Computed values

## Pb4SrSe4S (Immm)
BEEF-vdW results
SrPb4Se5–SrPb4S5 mixing energy (Immm endmembers as reference): 2.253 meV/atom